When the reaction O-[C3H9Si]* + Hf(NMe2)4 → O-Hf(NMe2)3* + [C3H9Si]NMe2 (Hf(NMe2)4 = tetrakis(dimethylamido)hafnium) at a full inhibitor layer of (dimethylamino)trimethylsilane (bound by SiMe3(NMe2) + H* → SiC3H9* + C2H7N; 3.4 per nm²) on amorphous InGaZnO4 film surface with an areal OH density of 6.9/nm² (1.16 nm² cell) is calculated with r2SCAN+rVV10 (remark: not checked against measurements; one patch of a glass that a learned potential made; the slab has a lower form), the adsorbed-product state energy with respect to the isolated reactants is 1.46 eV and the reaction energy including product desorption, relative to the separated reactants is 0.30 eV.

We ran ωB97M-V//ωB97X-D3(BJ) on dissociative electron capture by gaseous SnFCl to give SnCl⁻ and atomic fluorine (remark: not checked against measurements) and found that its thermodynamic threshold energy at 0 K is 3.77 eV.